formula & symmetry & method & remark & energy of mixing from AlBNAs and AlBNP in the P-6m2 structure [meV/atom] \\
\hline
Al$_{2}$B$_{2}$N$_{2}$AsP & Pmm2, orthorhombic & r2SCAN+rVV10 & doubtful: it includes the strain energy of another functional's geometry & -4.455 \\
Al$_{4}$B$_{4}$N$_{4}$AsP$_{3}$ & P$\bar{6}$m2, hexagonal & LDA & - & -3.406 \\